formula & space group & theory & atomic volume [Å³/atom] \\
\hline
AgCuAl$_{2}$Te$_{4}$ & I-42m & PBEsol & 28.3 \\
TaPd5 & P2/m & SevenNet-0 (machine-learned potential) & 15.7 \\
Zr$_{2}$CuAu$_{3}$ & P4mm & PET-OMat-S (machine-learned potential) & 18.3 \\
Cd$_{3}$Zn$_{3}$Se$_{5}$Te & Cm & HSE06 & 26.9 \\